First-principles data

RPBE//rev-vdW-DF2 gives the CCHCHC(CH)CHC + O → CCHCHC(C)CHC + OH reaction with all species adsorbed on Ru(0001) an activation barrier from the separately adsorbed reactants of 1.58 eV. r2SCAN+rVV10//rev-vdW-DF2 gives the MoO2Cl2 + Al → MoO2Cl + AlCl reaction with all species adsorbed on Mo(110) (remark: the same calculation in rev-vdW-DF2 missed its lab check; the barrier may be too low, as DFT didn't follow the whole path) an activation barrier from the separately adsorbed reactants of 0.90 eV. RPBE//rev-vdW-DF2 predicts that the reaction Rh(EtCp)(chd)* + O* → Rh(cyclo[CH2CHCHCHCHCH])(EtCp)* + OH* on Rh(111) (chd: 1,3-cyclohexadiene) has an activation barrier from the separately adsorbed reactants of 1.51 eV.